| compound | system | theory | remark | result |
|---|---|---|---|---|
| non-crystalline In-Ga oxide of metal composition In:Ga = 2:1 | O atom (bonded to 4 In; 3.30 Å from the defect) at interstitial H (charge -1; as H on metal; nearest metals In at 1.9 Å, In at 1.9 Å, Ga at 2.6 Å, In at 3.2 Å and Ga at 3.3 Å) | DFT (r2SCAN) | such values missed their lab check; a learned potential made the glass; usually not the lowest form at this charge; includes a lasting rearrangement of the glass; the sign means little, as η is near 1 | quadrupole coupling C_Q of ¹⁷O -2.37 MHz; field-gradient asymmetry η 0.94 |
| amorphous InGaZnO4 (cooled at 270 K/ps) | O atom (bonded to 1 In, 1 Ga and 2 Zn; 3.97 Å from the defect) at an O vacancy holding one H (charge -1; as H on metal; the missing O was bonded to 1 In, 1 Ga and 2 Zn; nearest metals Ga at 1.7 Å, Zn at 1.9 Å, In at 2.1 Å, Zn at 2.2 Å and Zn at 3.4 Å) | LAK on r2SCAN geometries | such values missed their lab check; a learned potential made the glass; metals trap two of the electrons, and in HSE06 such forms are almost never as stable as charge +1 | quadrupole coupling C_Q of ¹⁷O -2.51 MHz |
| non-crystalline In-Ga oxide of metal composition In:Ga = 3:1 | O atom (bonded to 4 In at 2.13 to 2.64 Å), defect-free, melt-quenched sample 8 | DFT (r2SCAN) | such values missed their lab check; a learned potential made the glass | quadrupole coupling C_Q of ¹⁷O 4.23 MHz; field-gradient asymmetry η 0.40 |
| non-crystalline In-Zn oxide of metal composition In:Zn = 1:5 | O atom (bonded to 2 In and 2 Zn at 1.94 to 2.19 Å), defect-free, melt-quenched sample 3 | DFT (r2SCAN) | such values missed their lab check; a learned potential made the glass | quadrupole coupling C_Q of ¹⁷O 2.19 MHz; field-gradient asymmetry η 0.72 |